HfNb$_{2}$N (P4/nmm), (100) surface plane, 6.5 Å film by HSE06 (remark: doubtful: it includes the strain energy of another functional's geometry) → surface energy 2.54 J/m2
Al$_{2}$GaP$_{2}$As (Imm2), (010) surface plane, 5.9 Å film by PBEsol → surface energy 0.95 J/m2
Ti$_{2}$Mo$_{3}$ (C2/m), (100) surface plane, 12.7 Å film by r²SCAN+rVV10 (remark: doubtful: it includes the strain energy of another functional's geometry) → surface energy 2.70 J/m2
InSnSb (P6$_{3}$mc), (11$\bar{2}$0) surface plane, 8.5 Å film by LDA (remark: doubtful: it includes the strain energy of another functional's geometry) → surface energy 0.53 J/m2
CdSn2Te3 (I4/mmm), (100) surface, 4.4 Å film by PBEsol → surface energy 0.22 J/m2
VGaO$_{3}$ (P6$_{3}$/mmc), (10$\bar{1}$0) surface plane, 8.2 Å film by SevenNet-0 (machine-learned potential) → surface energy 0.99 J/m2
CsSnSe$_{3}$ (P$\bar{1}$), (100) surface plane, 11.8 Å film by r2SCAN → surface energy 0.16 J/m2
W3Mo2 (R-3m), (0001) surface, 9.1 Å film by PET-MAD-S 1.6 (machine-learned potential) → surface energy 3.69 J/m2
V6Au (R-3), (10-10) surface, 6.4 Å film by r²SCAN+D3(BJ)-ATM+SOC (remark: doubtful: it includes the strain energy of another functional's geometry) → surface energy 2.79 J/m2
RuRhPtAl$_{3}$ (Amm2), (010) surface plane, 8.3 Å film by PBEsol → surface energy 2.21 J/m2
hexagonal close-packed Ni, (11$\bar{2}$0) surface plane, 7.3 Å film by r2SCAN (remark: doubtful: it includes the strain energy of another functional's geometry) → surface energy 2.32 J/m2; vs experiment: Ni (Fm-3m): mean surface energy = 1.81 J/m² (at the melting point)
CaZrO$_{3}$ (R$\bar{3}$), (10$\bar{1}$1) surface plane, 9.2 Å film by HSE12s (remark: doubtful: it includes the strain energy of another functional's geometry) → surface energy 1.35 J/m2
ordered RbMg$_{0.5}$Cd$_{0.5}$F$_{3}$ (Fm$\bar{3}$m), (110) surface plane, 6.0 Å film by HSE06 → surface energy 0.75 J/m2
NaRhSe2 (R-3m), (11-20) surface, 5.7 Å film by LDA (remark: doubtful: it includes the strain energy of another functional's geometry) → surface energy 0.96 J/m2
Fe$_{2}$IrRh$_{6}$ (C2/m), (001) surface plane, 6.4 Å film by r2SCAN → surface energy 2.24 J/m2
SrMgPtGa$_{2}$ (Imm2), (100) surface plane, 8.7 Å film by LDA (remark: doubtful: it includes the strain energy of another functional's geometry) → surface energy 1.06 J/m2
Cd3HgZnS5 (R3m), (11-20) surface, 4.1 Å film by r2SCAN → surface energy 0.33 J/m2
Mg$_{4}$Rh$_{5}$Ge (P4/mmm), (110) surface plane, 8.6 Å film by PET-OMAD-S (machine-learned potential) → surface energy 1.54 J/m2
BaSr$_{2}$O$_{3}$ (Immm), (100) surface plane, 3.7 Å film by r2SCAN → surface energy 0.82 J/m2
TaRhAl2 (P4/mmm), (110) surface, 8.3 Å film by PET-MAD-S 1.6 (machine-learned potential) → surface energy 2.12 J/m2
Ba2CaAu (R3m), (11-20) surface, 6.7 Å film by r²SCAN+SOC (remark: doubtful: it includes the strain energy of another functional's geometry) → surface energy 0.45 J/m2
Ni$_{2}$CuAl (I4/mmm), (100) surface plane, 5.6 Å film by HSE06 (remark: doubtful: it includes the strain energy of another functional's geometry) → surface energy 1.99 J/m2
Zr3TiMo2N6 (C2/m), (100) surface, 15.5 Å film by HSE06 (remark: doubtful: it includes the strain energy of another functional's geometry) → surface energy 2.06 J/m2
Nb$_{2}$VW (Fm$\bar{3}$m), (110) surface plane, 4.5 Å film by r2SCAN → surface energy 2.60 J/m2
ScMoB2 (Amm2), (010) surface, 9.7 Å film by HSE06 (remark: doubtful: it includes the strain energy of another functional's geometry) → surface energy 3.40 J/m2
Hf$_{4}$NiSi (P4/mcc), (101) surface plane, 4.0 Å film by PET-OMat-S (machine-learned potential) → surface energy 1.88 J/m2
alpha-UO$_{3}$ (P$\bar{3}$m1), (10$\bar{1}$0) surface plane, 19.5 Å film by SevenNet-0 (machine-learned potential) → surface energy 0.41 J/m2
AgZnGa (P3m1), (11$\bar{2}$0) surface plane, 8.8 Å film by PBEsol → surface energy 0.86 J/m2
Y$_{2}$Cr$_{2}$C$_{3}$ (C2/m), (010) surface plane, 8.4 Å film by r2SCAN → surface energy 2.19 J/m2
Ti$_{4}$CP$_{2}$N (P$\bar{3}$m1), (11$\bar{2}$0) surface plane, 7.8 Å film by r2SCAN → surface energy 2.20 J/m2
Pt$_{3}$Zn$_{2}$ (R$\bar{3}$m), (10$\bar{1}$1) surface plane, 9.7 Å film by r2SCAN → surface energy 1.75 J/m2
MgTi$_{4}$Rh$_{5}$ (P4/mmm), (110) surface plane, 4.4 Å film by PBEsol → surface energy 1.84 J/m2